Simulation summary

r2SCAN run on CaH2PbO2Br2 in #8 finished: hole conductivity effective mass (directional harmonic mean) = 1.705 m_e
LDA run on PdGeS2Te in #12 finished: hole conductivity effective mass (directional harmonic mean) = 0.710 m_e